Calculated properties

CdHgTe2 (space group P3m1) by DFT-PBEsol (remark: without LO-TO splitting) => highest zone-center phonon frequency 143 cm⁻¹
Cs3RbCu2P2 (cesium rubidium copper phosphide) (space group Pm, No. 6), (100) biaxial strain, ε = -1.2% by DFT-PBEsol (remark: without LO-TO splitting) => highest zone-center phonon frequency 348 cm⁻¹
AlB4N5 (space group Imm2, No. 44), under 6 GPa pressure by DFT-PBEsol (remark: without LO-TO splitting) => highest zone-center phonon frequency 1159 cm⁻¹
LiAlSnS4 (lithium aluminum tin sulfide) (space group I-4, No. 82) by HISS (remark: without LO-TO splitting) => highest zone-center phonon frequency 463 cm⁻¹
intermetallic ScZr5 (space group P-62m, No. 189) by PET-OMAD-S (machine-learned potential) (remark: without LO-TO splitting) => highest zone-center phonon frequency 213 cm⁻¹
In2Ga3P3Bi2 (space group R3m, No. 160) by DFT-r2SCAN (remark: without LO-TO splitting) => highest zone-center phonon frequency 350 cm⁻¹
LiBeP (lithium beryllium phosphide) (space group P4/nmm, No. 129), +1.5% [001] uniaxial strain by DFT-PBEsol (remark: without LO-TO splitting) => highest zone-center phonon frequency 626 cm⁻¹
AgCuMgSiSe4 (space group I-4, No. 82) by DFT-r2SCAN (remark: without LO-TO splitting) => highest zone-center phonon frequency 403 cm⁻¹
intermetallic WIr2Ni (space group I4/mmm, No. 139) by DFT-HSE06 (remark: without LO-TO splitting) => highest zone-center phonon frequency 249 cm⁻¹
RbCdSbBr3Cl3 (space group P1, No. 1), +0.8% [100] uniaxial strain by DFT-r2SCAN (remark: without LO-TO splitting) => highest zone-center phonon frequency 227 cm⁻¹
Rb2ZnGeSe4 (space group I-42m, No. 121) by DFT-HSE06 (remark: without LO-TO splitting) => highest zone-center phonon frequency 290 cm⁻¹
Ti3O (titanium oxide) (space group R-3c, No. 167) by GFN1-xTB (tight binding) (remark: without LO-TO splitting) => highest zone-center phonon frequency 307 cm⁻¹